rev-vdW-DF2 predicts that a 6-atom Ta cluster on bare β-Si3N4(0001) (lowest form found, unreacted with the surface) (remark: the same calculation in r2SCAN+rVV10 missed its lab check; an atom lies within the surface; the intact adatom is only metastable; rests on an intact structure that is metastable against reacting with the surface; a cluster reacted with the surface in this method; the surface is metastable, as it has a lower form; the flat form isn't level) has a binding energy per atom against isolated adatoms (positive if bound) of -0.98 eV.

HSE06+D3(BJ)//r2SCAN+rVV10 gives a 4-atom Fe cluster on α-cristobalite SiO2(101) with 2.4 OSiMe3 and 2.4 OH per nm² (lowest form found, unreacted with the surface) (remark: the same calculation in r2SCAN+rVV10 missed its lab check; may include a change of the surface itself; an atom lies within the surface; rests on an intact structure that is metastable against reacting with the surface) a binding energy per atom against isolated adatoms (positive if bound) of 0.88 eV, a binding energy per atom against free atoms (positive if bound) of 1.42 eV and an energy to split into adsorbed clusters of 2 and 2 atoms of 2.46 eV.

GGA-PBEsol predicts that Sb4 cluster adsorbed on clean RuAl(110) (best structure from the search, no reaction with the substrate) (remark: the same calculation in r2SCAN+rVV10 missed its lab check) has a binding energy per atom against isolated adatoms (positive if bound) of 0.04 eV, an energy to detach one atom as an isolated adatom of 0.13 eV, a binding energy per atom against free atoms (positive if bound) of 4.65 eV and an energy to split into adsorbed clusters of 2 and 2 atoms of 0.00 eV.

r2SCAN+rVV10 predicts that a supported Ti_3 cluster on 1L PtSe$_{2}$ (1T polytype) (best structure found, including reacted configurations) (remark: this method missed its lab check; an atom lies within the surface; it reacts with the surface, and a lower structure may well be missing) has a binding energy per atom against isolated adatoms (positive if bound) of 0.65 eV, an energy per atom relative to the bulk metal of -1.38 eV and a binding energy per atom against free atoms (positive if bound) of 6.26 eV.

r2SCAN+rVV10 predicts that a 5-atom Mn nanocluster on Ru(0001) with O occupying 25% of the hcp hollows in a (2×2) superstructure (best structure from the search, no reaction with the substrate) (remark: this method missed its lab check; a larger cell may hold a lower, longer shape; rests on an intact structure that is metastable against reacting with the surface; the slab's magnetism may be an artefact) has a binding energy per atom against isolated adatoms (positive if bound) of 0.20 eV, an energy to detach one atom as an isolated adatom of 0.14 eV, a binding energy per atom against free atoms (positive if bound) of 3.43 eV and an energy to split into adsorbed clusters of 3 and 2 atoms of -0.03 eV.

r2SCAN+rVV10 gives Cu_5 on F-terminated TiN(111), F filling every site of the next N layer (best structure from the search, no reaction with the substrate) (remark: this method missed its lab check; the intact adatom is only metastable; an idealized termination) a binding energy per atom against isolated adatoms (positive if bound) of 1.84 eV and an energy to detach one atom as an isolated adatom of 2.50 eV.

rev-vdW-DF2 gives Nb2 cluster adsorbed on clean MgO(100) (best structure from the search, no reaction with the substrate) (remark: the same calculation in r2SCAN+rVV10 missed its lab check; a cluster changed between flat and heaped in this method; the heaped form may be barely stable, or a saddle) a binding energy per atom against isolated adatoms (positive if bound) of 2.17 eV, an energy to detach one atom as an isolated adatom of 4.34 eV and an energy per atom relative to the bulk metal of 3.52 eV.

HSE06+D3(BJ)//r2SCAN+rVV10 gives a 2-atom Co cluster on Si(111), with one CH3 on each top Si atom (lowest form found, unreacted with the surface) (remark: the same calculation in r2SCAN+rVV10 missed its lab check; may include a change of the surface itself; an atom lies within the surface; the lowest form lies wholly beneath the top layer; includes the cost of raising sunken adatoms to the surface; a much lower form may have been missed; the flat form isn't level) a binding energy per atom against isolated adatoms (positive if bound) of 0.03 eV and an energy to detach one atom as an isolated adatom of 0.06 eV.

rev-vdW-DF2 gives In_3/m-HfO$_{2}$($\bar{1}$11) with 2.3 terminal OH/nm² and 2.3 bridging OH/nm² (best structure from the search, no reaction with the substrate) (remark: the same calculation in r2SCAN+rVV10 missed its lab check) a binding energy per atom against isolated adatoms (positive if bound) of 0.23 eV, an energy to detach one atom as an isolated adatom of 0.31 eV and a binding energy per atom against free atoms (positive if bound) of 1.60 eV.

r2SCAN+rVV10 gives a 3-atom Nb cluster on bare Ge(100), with buckled dimers (p(2×2)) (lowest form found, unreacted with the surface) (remark: this method missed its lab check; may include a change of the surface itself; an atom lies within the surface; the flat form isn't level) a binding energy per atom against isolated adatoms (positive if bound) of 0.01 eV, an energy per atom relative to the bulk metal of 1.04 eV and a binding energy per atom against free atoms (positive if bound) of 5.72 eV.

rev-vdW-DF2 gives an adsorbed palladium cluster of 2 atoms on single-layer MoTe$_{2}$ (best structure from the search, no reaction with the substrate) (remark: the same calculation in r2SCAN+rVV10 missed its lab check) a binding energy per atom against isolated adatoms (positive if bound) of -0.07 eV, an energy to detach one atom as an isolated adatom of -0.13 eV, an energy per atom relative to the bulk metal of 1.57 eV and a binding energy per atom against free atoms (positive if bound) of 2.46 eV.

GGA-PBEsol gives a 3-atom Ti cluster on hydroxylated α-Al$_{2}$O$_{3}$(0001), with 15.3 bridging OH per nm² (best structure found, including reacted configurations) (remark: the same calculation in r2SCAN+rVV10 missed its lab check; includes the adatoms' reaction with the surface's H; it reacts with the surface, and a lower structure may well be missing) a binding energy per atom against isolated adatoms (positive if bound) of -0.92 eV.

r2SCAN+rVV10 predicts that cobalt cluster (n = 2) on a bare TaN(100) substrate in the distorted cubic phase (best structure from the search, no reaction with the substrate) (remark: this method missed its lab check; the intact adatom is only metastable; the slab's magnetism may be an artefact; a soft, vacancy-free slab, unlike the real crystal) has a binding energy per atom against isolated adatoms (positive if bound) of 0.48 eV and an energy to detach one atom as an isolated adatom of 0.96 eV.

r2SCAN+rVV10 gives a 3-atom Re cluster on Co(0001) (lowest form found, unreacted with the surface) (remark: this method missed its lab check) a binding energy per atom against isolated adatoms (positive if bound) of 1.29 eV, an energy to detach one atom as an isolated adatom of 2.27 eV, an energy per atom relative to the bulk metal of 2.36 eV and a binding energy per atom against free atoms (positive if bound) of 5.60 eV.

GGA-PBEsol gives Sn2/Ag(111) (best structure from the search, no reaction with the substrate) (remark: the same calculation in r2SCAN+rVV10 missed its lab check) a binding energy per atom against isolated adatoms (positive if bound) of 0.34 eV and an energy to detach one atom as an isolated adatom of 0.68 eV.

RPBE gives Pd6 cluster adsorbed on clean ZrN(100) (best structure from the search, no reaction with the substrate) (remark: the same calculation in r2SCAN+rVV10 missed its lab check; the program warned about an electronic state) a binding energy per atom against isolated adatoms (positive if bound) of 0.44 eV, an energy to detach one atom as an isolated adatom of 0.33 eV, a binding energy per atom against free atoms (positive if bound) of 2.80 eV, an energy to split into adsorbed clusters of 4 and 2 atoms of 0.53 eV and an energy to split into adsorbed clusters of 3 and 3 atoms of 0.75 eV.

GGA-PBEsol predicts that Nb6 cluster adsorbed on clean TaC(100) (best structure from the search, no reaction with the substrate) (remark: the same calculation in r2SCAN+rVV10 missed its lab check) has a binding energy per atom against isolated adatoms (positive if bound) of 1.76 eV, an energy to detach one atom as an isolated adatom of 2.57 eV, an energy per atom relative to the bulk metal of 0.86 eV, an energy to split into adsorbed clusters of 4 and 2 atoms of 1.53 eV and an energy to split into adsorbed clusters of 3 and 3 atoms of 3.28 eV.

GGA-PBEsol gives a supported Co_4 cluster on bare m-WO$_{3}$(001) (best structure from the search, no reaction with the substrate) (remark: the same calculation in r2SCAN+rVV10 missed its lab check; may include a change of the surface itself; an atom lies within the surface; includes the cost of raising sunken adatoms to the surface) a binding energy per atom against isolated adatoms (positive if bound) of -0.10 eV and an energy to detach one atom as an isolated adatom of 0.43 eV.

GGA-PBEsol predicts that a 3-atom Al cluster on bare InP(110) (lowest form found, unreacted with the surface) (remark: the same calculation in r2SCAN+rVV10 missed its lab check; may include a change of the surface itself; the intact adatom is only metastable; the flat form isn't level) has a binding energy per atom against isolated adatoms (positive if bound) of 0.30 eV and an energy to detach one atom as an isolated adatom of 0.64 eV.

r2SCAN+rVV10 predicts that a 3-atom Cu cluster on clean TiSi$_{2}$(001) in the C54 structure (best structure found, including reacted configurations) (remark: this method missed its lab check; may include a change of the surface itself; it reacts with the surface, and a lower structure may well be missing; the thin slab distorts; the surface is metastable, as it has a lower form) has a binding energy per atom against isolated adatoms (positive if bound) of -0.37 eV, an energy per atom relative to the bulk metal of -0.55 eV and a binding energy per atom against free atoms (positive if bound) of 4.69 eV.

RPBE gives Mn5/Rh(111) (best structure from the search, no reaction with the substrate) (remark: the same calculation in r2SCAN+rVV10 missed its lab check) a binding energy per atom against isolated adatoms (positive if bound) of 0.19 eV, an energy to detach one atom as an isolated adatom of 0.33 eV, a binding energy per atom against free atoms (positive if bound) of 3.25 eV and an energy to split into adsorbed clusters of 3 and 2 atoms of 0.41 eV.